Simulation summary

Task: estimate the BEEF-vdW result for rhombohedral C2 N2 Nb1 Zr3 (11-20) (R-3m, #166) (slab thickness = 6.4 Å).
Answer: density of states within about 0.2 eV of the Fermi energy 0.486 states/eV per atom

Task: estimate the HSE06 result for tetragonal Al1 Au1 (100) (I4/mcm, #140) (slab thickness = 13.1 Å).
Answer: density of states within about 0.2 eV of the Fermi energy 0.213 states/eV per atom

Q: What does HSE06 give for tetragonal Fe5 Pd2 Pt3 (P4/mmm, #123)?
A: The density of states within about 0.2 eV of the Fermi energy is 0.406 states/eV per atom, the spin polarization near the Fermi level is -50.37 % and the highest spin moment of any atom is 3.438 μB.

Q: What does TM give for the (001) surface of CoNiSi (Pnma) (3.5 Å film)?
A: The density of states within about 0.2 eV of the Fermi energy is 1.005 states/eV per atom, the spin polarization near the Fermi level is -69.11 % and the highest spin moment of any atom is 0.872 μB.

Task: estimate the HSE06 result for orthorhombic Al2 Hf1 Pd8 (001) (Immm, #71) (slab thickness = 12.2 Å).
Answer: density of states within about 0.2 eV of the Fermi energy 0.242 states/eV per atom

Task: estimate the PBEsol result for tetragonal Au1 Mo1 V2 (110) (P4/mmm, #123) (slab thickness = 4.4 Å).
Answer: density of states within about 0.2 eV of the Fermi energy 1.284 states/eV per atom

Q: What does r2SCAN give for hexagonal Cu4 Hf3 Si2 (10-10) (P-62m, #189) (slab thickness = 5.4 Å)?
A: The density of states within about 0.2 eV of the Fermi energy is 0.722 states/eV per atom.

Task: estimate the LDA result for rhombohedral Ti2 W3 (R-3m, #166).
Answer: density of states within about 0.2 eV of the Fermi energy 1.148 states/eV per atom

Q: What does r²SCAN+SOC give for orthorhombic C1 Hf3 N2 Nb1 (010) (Imm2, #44) (slab thickness = 9.0 Å)?
A: The density of states within about 0.2 eV of the Fermi energy is 0.509 states/eV per atom.

Q: What does r²SCAN+SOC give for tetragonal In4 Pd1 Zn1 (101) (P4/mmm, #123) (slab thickness = 11.1 Å)?
A: The density of states within about 0.2 eV of the Fermi energy is 0.417 states/eV per atom.

Task: estimate the AM05 result for trigonal Nb1 V5 (P-3m1, #164).
Answer: density of states within about 0.2 eV of the Fermi energy 1.610 states/eV per atom

Q: What does rev-vdW-DF2 give for Zr2TiNbN4 (P4mm)?
A: The density of states within about 0.2 eV of the Fermi energy is 0.366 states/eV per atom.

Task: estimate the mTASK result for tetragonal Fe3 Ta2 Zr1 (101) (P4/mmm, #123) (slab thickness = 11.6 Å).
Answer: density of states within about 0.2 eV of the Fermi energy 0.608 states/eV per atom, spin polarization near the Fermi level -9.58 % and highest spin moment of any atom 3.173 μB

Q: What does r2SCAN give for hexagonal Nb1 Pd1 Si1 (10-10) (P-62m, #189) (slab thickness = 14.8 Å)?
A: The density of states within about 0.2 eV of the Fermi energy is 0.638 states/eV per atom.

Q: What does r²SCAN+SOC give for the (110) surface of TiPt (P4/mmm) (9.8 Å film)?
A: The density of states within about 0.2 eV of the Fermi energy is 1.268 states/eV per atom.

Task: estimate the PBEsol result for cubic Ge2 Ir1 (110) (Fm-3m, #225) (slab thickness = 8.4 Å).
Answer: density of states within about 0.2 eV of the Fermi energy 0.514 states/eV per atom